At the PBEsol level, Bi2In2Sn (#12) (-0.5% biaxial strain parallel to (100)) shows an average in-plane stress (σ_xx + σ_yy)/2 (tensile > 0) of -0.394 GPa.
At the PBEsol level, MgO6Sr5 (#12) (+3% biaxial strain parallel to (100)) shows an average in-plane stress (σ_xx + σ_yy)/2 (tensile > 0) of 5.277 GPa.
According to PBEsol, Ag3As11 (Cm) (-1% biaxial strain in the (001) plane) (remark: doubtful: a label or description may not fit the structure that was computed) has an average in-plane stress (σ_xx + σ_yy)/2 (tensile > 0) of -0.729 GPa.
According to SCAN+rVV10, Mo2S7SeW2 (#156) (+1.5% biaxial strain parallel to (0001)) has an average in-plane stress (σ_xx + σ_yy)/2 (tensile > 0) of 4.250 GPa.